Simulation summary

CaMg2SbN in P4/mmm was studied in r²SCAN, of the electrons alone, at long wavelengths, where its refractive index equals 3.547 and its birefringence equals 0.071.
NiY3C4 in Immm was studied in r²SCAN, where its largest atomic moment equals 0.56 μB, its magnetisation equals 0.07 T, its size of the spin polarisation at Fermi level equals 18 % and its lead of parallel spins over the best other order equals 2 meV per magnetic atom.